DFT results

Bi6Sb3AsSe4 (P1)
functional: r2SCAN
near-Fermi-level density of states (DOS, window half-width ≈ 0.4 eV): 0.298 states/eV per atom
mixing enthalpy with respect to C2/m Bi3Sb2Se2 and C2/m Bi3As2Se2: 4.789 meV/atom

NbW7 (No. 166), neutral antisite W on the Nb sublattice (W_Nb), 32 atoms per supercell
functional: r2SCAN+D3(BJ)+SOC
near-Fermi-level density of states (DOS, window half-width ≈ 0.4 eV): 0.366 states/eV per atom

Hf3MnN (No. 63), neutral N monovacancy (V_N), 30 atoms per supercell
functional: r2SCAN+rVV10
near-Fermi-level density of states (DOS, window half-width ≈ 0.4 eV): 0.754 states/eV per atom

Ba3Ga2 (No. 127), neutral Ba monovacancy (V_Ba) (15-fold site), 40 atoms per supercell
functional: r2SCAN+SOC
near-Fermi-level density of states (DOS, window half-width ≈ 0.4 eV): 1.105 states/eV per atom

Pt3Ge (No. 140)
functional: MS-B86bl
near-Fermi-level density of states (DOS, window half-width ≈ 0.4 eV): 0.388 states/eV per atom

TiMo2Se6 (No. 156), neutral Mo monovacancy (V_Mo) (site 1 of 2), 36 atoms per supercell
functional: HSE06
near-Fermi-level density of states (DOS, window half-width ≈ 0.4 eV): 0.282 states/eV per atom

Zr6NO (No. 148)
functional: mBEEF
near-Fermi-level density of states (DOS, window half-width ≈ 0.4 eV): 0.647 states/eV per atom

WCr4Al (No. 216), neutral W monovacancy (V_W), 24 atoms per supercell
functional: HISS
near-Fermi-level density of states (DOS, window half-width ≈ 0.4 eV): 0.463 states/eV per atom

Sr2TiCrO6 (Fm-3m), neutral Ti vacancy, 40-atom cell
functional: HSE06
near-Fermi-level density of states (DOS, window half-width ≈ 0.4 eV): 0.007 states/eV per atom
net magnetic moment of the simulation cell (spin only): 4 μ_B
largest atomic spin magnetic moment: 1.136 μ_B

Mg6InSn (No. 123), Pb dopant on an In site (Pb_In), substituted fraction x = 1/8
functional: r2SCAN+SOC
remark: doubtful
near-Fermi-level density of states (DOS, window half-width ≈ 0.4 eV): 0.423 states/eV per atom

In2Al (No. 70)
functional: vdW-DF
remark: doubtful
near-Fermi-level density of states (DOS, window half-width ≈ 0.4 eV): 0.400 states/eV per atom

rutile-type IrO2, Ru dopant on an Ir site (Ru_Ir), substituted fraction x = 1/8
functional: r2SCAN
near-Fermi-level density of states (DOS, window half-width ≈ 0.4 eV): 0.471 states/eV per atom

YPd7 (No. 225), neutral Pd monovacancy (V_Pd) (next to 10 Pd and 2 Y), 32 atoms per supercell
functional: HSE12s
near-Fermi-level density of states (DOS, window half-width ≈ 0.4 eV): 0.636 states/eV per atom

Mg6Rh2Pt (P-3m1)
functional: MS-PBEl
near-Fermi-level density of states (DOS, window half-width ≈ 0.4 eV): 0.317 states/eV per atom

MgCu2SnTe4 (No. 111), neutral Sn monovacancy (V_Sn), 32 atoms per supercell
functional: BEEF-vdW
near-Fermi-level density of states (DOS, window half-width ≈ 0.4 eV): 0.539 states/eV per atom

VSb2Se4 (P-1), Ti substituting for V (site 1 of 2), 1 in 4
functional: r2SCAN+rVV10
near-Fermi-level density of states (DOS, window half-width ≈ 0.4 eV): 0.264 states/eV per atom
spin polarization P close to the Fermi level: 67.63 %
net magnetic moment of the simulation cell (spin only): 11 μ_B
largest atomic spin magnetic moment: 2.586 μ_B

Sn6Sb2TeSe3 (No. 2), S dopant on a Se site (S_Se) (site 2 of 2), substituted fraction x = 1/9
functional: r2SCAN
remark: doubtful: the cells may differ in a second way, such as a distortion that only some of them made, so their differences needn't come from the stated change
near-Fermi-level density of states (DOS, window half-width ≈ 0.4 eV): 0.371 states/eV per atom

Zr2S3 (No. 12), neutral Zr monovacancy (V_Zr) (site 3 of 3), 30 atoms per supercell
functional: PBEsol
near-Fermi-level density of states (DOS, window half-width ≈ 0.4 eV): 0.341 states/eV per atom

Hf6PdRhCo2Cu2Al6 (No. 174)
functional: PBEsol
remark: doubtful: the average over energy may be far from the value at the Fermi level itself, and can even change the other way
near-Fermi-level density of states (DOS, window half-width ≈ 0.4 eV): 0.410 states/eV per atom

ordered SnS1.75Te0.25 (No. 6), In dopant on a Sn site (In_Sn) (site 2 of 4), 25% In-doped
functional: optB88-vdW
remark: doubtful: the average over energy may be far from the value at the Fermi level itself, and can even change the other way
near-Fermi-level density of states (DOS, window half-width ≈ 0.4 eV): 0.250 states/eV per atom

NbC (P-6m2)
functional: r2SCAN+rVV10
near-Fermi-level density of states (DOS, window half-width ≈ 0.4 eV): 0.716 states/eV per atom

Ca2Zn3Ga4Si (C222), Cd substituting for Ga (site 3 of 3), 1 in 12
functional: HSE06
near-Fermi-level density of states (DOS, window half-width ≈ 0.4 eV): 0.206 states/eV per atom

Mg4Pt5Sn6 (No. 8)
functional: r2SCAN
near-Fermi-level density of states (DOS, window half-width ≈ 0.4 eV): 0.382 states/eV per atom

CrB-type YSi (Cmcm), Sc substituting for Y, 1 in 16
functional: PBEsol
near-Fermi-level density of states (DOS, window half-width ≈ 0.4 eV): 0.543 states/eV per atom

Sc4CSeS2 (No. 65)
functional: HISS
near-Fermi-level density of states (DOS, window half-width ≈ 0.4 eV): 0.234 states/eV per atom
Voigt–Reuss–Hill shear modulus: 85.13 GPa
Hill Young's modulus E_H: 205.0 GPa
mixing enthalpy with respect to Cmmm Sc4CSe3 and Cmmm Sc4CS3: -33.64 meV/atom
isotropic Poisson ratio (VRH): 0.204
longitudinal wave speed c_L in a polycrystal: 7.455 km s⁻¹

VTaCSe2, freestanding sheet
functional: WC
near-Fermi-level density of states (DOS, window half-width ≈ 0.4 eV): 0.290 states/eV per atom

Ti2Ru3Ga (No. 164), In dopant on a Ga site (In_Ga), substituted fraction x = 1/6
functional: rev-vdW-DF2
near-Fermi-level density of states (DOS, window half-width ≈ 0.4 eV): 0.572 states/eV per atom

Fe2Co5Ge (No. 55), Al dopant on a Ge site (Al_Ge), substituted fraction x = 1/4
functional: r2SCAN
near-Fermi-level density of states (DOS, window half-width ≈ 0.4 eV): 0.618 states/eV per atom
spin polarization P close to the Fermi level: -48.70 %
net magnetic moment of the simulation cell (spin only): 55.39 μ_B
largest atomic spin magnetic moment: 3.046 μ_B

Co2GaGe2 (No. 164), neutral Co monovacancy (V_Co), 30 atoms per supercell
functional: HSE06
near-Fermi-level density of states (DOS, window half-width ≈ 0.4 eV): 0.252 states/eV per atom

Ti2RuSi2 (No. 127)
functional: SG4
near-Fermi-level density of states (DOS, window half-width ≈ 0.4 eV): 0.688 states/eV per atom

Sr6NbO8 (I4/mmm), Cl substituting for O (6-fold site), 1 in 16
functional: HSE06
near-Fermi-level density of states (DOS, window half-width ≈ 0.4 eV): 0.296 states/eV per atom

ordered Nb2Te0.5S2.5 (No. 8)
functional: r2SCAN
near-Fermi-level density of states (DOS, window half-width ≈ 0.4 eV): 0.510 states/eV per atom